DFT results

alpha2-Ti3Al, +2.4% biaxial strain in the (10-10) plane by r²SCAN-L → strain energy 12.24 meV/atom, ⟨σ∥⟩ (tension positive) 5.137 GPa
CO2 (P42/mnm), at 1.5 GPa by r²SCAN+D3(BJ) → calculated smallest direct gap 7.936 eV
PbBiAsSe5 (P-1) by HISS (remark: doubtful) → CBM effective mass 0.95 m0
KHCl2 (P2_1/m, No. 11) by vdW-DF-cx (remark: doubtful) → reciprocal of the direction-averaged inverse hole effective mass 2.671 m0